{"compound": "AuBaO₂", "space_group": "C2/m", "method": "WC", "calculated band gap [eV]": 0.00}
{"compound": "AuCa₆Sb₂", "space_group": "P6̄2m", "method": "PBEsol", "calculated band gap [eV]": 0.00}
{"compound": "AuZr₃", "space_group": "P4/mmm", "system": "(110)-oriented surface, t_film = 11.3 Å", "method": "r2SCAN", "calculated band gap [eV]": 0.00, "measured": "bulk AuZr3 (Pm-3n): band gap = 0 eV (a metal, no gap)"}
{"compound": "SrS₂O", "space_group": "Aea2", "method": "LDA", "calculated band gap [eV]": 1.03}
{"compound": "MnPt2Ni9", "system": "(0001) film, about 12 Å thick ({111} on the underlying cubic axes), with Co for the outermost Ni", "method": "HISS", "calculated band gap [eV]": 0.00}
{"compound": "CoScC₂", "space_group": "P4/nmm", "system": "(100)-oriented surface, t_film = 5.0 Å", "method": "HSE06", "calculated band gap [eV]": 0.00}
{"compound": "AuCsH₃", "space_group": "I4/mmm", "system": "(100)-oriented surface, t_film = 12.5 Å", "method": "HSE06", "calculated band gap [eV]": 4.06}
{"compound": "SnPbSe₂", "space_group": "P4/nmm", "system": "(100)-oriented surface, t_film = 6.5 Å", "method": "HISS", "calculated band gap [eV]": 0.62}
{"compound": "InPtMg", "system": "thin film exposing the (100) face, thickness ≈ 14 Å", "method": "r2SCAN", "calculated band gap [eV]": 0.00}
{"compound": "MnAu4Ag", "space_group": "P4/mmm", "system": "(101) surface, 9.4 Å film", "method": "PBEsol", "remark": "not the ground state", "calculated band gap [eV]": 0.00}
{"compound": "Cu₅Rh₂", "space_group": "C2/c", "system": "(110)-oriented surface, t_film = 8.3 Å", "method": "HSE06", "calculated band gap [eV]": 0.00}
{"compound": "Ti₆ZrGe₄", "space_group": "R3̄m", "system": "(0001)-oriented surface, t_film = 7.0 Å", "method": "r²SCAN+SOC", "calculated band gap [eV]": 0.00}